We ran r²SCAN on the N 1s photoelectron line of cubic Ti8ON7 [Fm-3m] (reference: TiN, in space group 225) and found that its core-electron binding energy (CEBE) measured from the Fermi level is 397.37 eV, its ΔBE is 0.20 eV, its initial-state shift is 0.12 eV and its core-hole screening contribution to the binding energy shift is 0.08 eV. We ran r²SCAN on the In 3d core level of ScZnIn2 [P4/mmm] (reference: indium, in space group 139) and found that its core-electron binding energy (CEBE) measured from the Fermi level is 443.75 eV, its ΔBE is -0.15 eV, its initial-state shift is -0.12 eV and its core-hole screening contribution to the binding energy shift is -0.03 eV. When the C 1s photoelectron line of rhombohedral Ti2AlC [R3m] is calculated with HSE, the core-electron binding energy (CEBE) measured from the Fermi level is 281.48 eV. When the Si 2p photoelectron line of hexagonal YCuSi [P6_3/mmc] (reference: silicon, in space group 227) is calculated with r²SCAN, the core-electron binding energy (CEBE) measured from the Fermi level is 98.02 eV, the ΔBE is -0.77 eV, the initial-state shift is -0.41 eV and the core-hole screening contribution to the binding energy shift is -0.35 eV. We ran r²SCAN on the Ag 3d photoelectron line of cubic PtAg3 [Pm-3m] (reference: silver, in space group 225) and found that its core-electron binding energy (CEBE) measured from the Fermi level is 367.83 eV, its ΔBE is -0.47 eV, its initial-state shift is -0.48 eV and its core-hole screening contribution to the binding energy shift is 0.01 eV. We ran r²SCAN on the Si 2p photoelectron line of tetragonal dizirconium silicide [I4/mcm] (reference: silicon, in space group 227) and found that its core-electron binding energy (CEBE) measured from the Fermi level is 98.06 eV, its ΔBE is -0.73 eV, its initial-state shift is -0.47 eV and its core-hole screening contribution to the binding energy shift is -0.27 eV. We ran r²SCAN on the Nb 3d photoelectron line of β-NbPt3 (reference: niobium, in space group 229) and found that its core-electron binding energy (CEBE) measured from the Fermi level is 204.26 eV, its ΔBE is 1.96 eV, its initial-state shift is 2.05 eV and its core-hole screening contribution to the binding energy shift is -0.09 eV. When the Zr 3d5/2 photoelectron line of MgCu2-type ZrW2 is calculated with HSE, the core-electron binding energy (CEBE) measured from the Fermi level is 177.83 eV. When the Cr 2p photoelectron line of W5Si3-type Cr5Si3 (reference: chromium, in space group 229) is calculated with r²SCAN, the core-electron binding energy (CEBE) measured from the Fermi level is 573.78 eV, the ΔBE is -0.48 eV, the initial-state shift is -0.49 eV and the core-hole screening contribution to the binding energy shift is 0.00 eV. We ran r²SCAN on the Zn 2p photoelectron line of orthorhombic Ru2Zn3Sn2 [Pnma] (reference: zinc, in space group 194) and found that its core-electron binding energy (CEBE) measured from the Fermi level is 1021.46 eV, its ΔBE is -0.34 eV, its initial-state shift is -0.50 eV and its core-hole screening contribution to the binding energy shift is 0.16 eV. We ran HSE on the Ta 4f7/2 photoelectron line of tetragonal pentatantalum trisilicide and found that its core-electron binding energy (CEBE) measured from the Fermi level is 22.13 eV. We ran r²SCAN on the As 3d photoelectron line of modderite (cobalt monoarsenide) (reference: arsenic, in space group 166) and found that its core-electron binding energy (CEBE) measured from the Fermi level is 41.15 eV, its ΔBE is -0.55 eV, its initial-state shift is -0.33 eV and its core-hole screening contribution to the binding energy shift is -0.22 eV.